rev-vdW-DF2 gives Ru migration in bulk Cu (remark: the same calculation in r2SCAN missed its lab check) an energy barrier for migration of the pair formed by Ru on a Cu site and a Cu vacancy of 1.25 eV.